Calculated properties

According to r2SCAN+rVV10, MgMoSe4 (C2/c) ((010) plane strained biaxially by +3%) has a longest Mo–neighbour distance in the first coordination sphere of 2.800 Å and a perpendicular strain ε_⊥ along the (010) normal of -3.100 %.